Simulation summary

Crystal & Symmetry & Case & Theory & Specific residual resistivity (dilute limit) [μΩ cm per at.%] \\
\hline
Cu & Fm-3m & As on Cu's site & LAK + defect scattering theory & 6.53 \\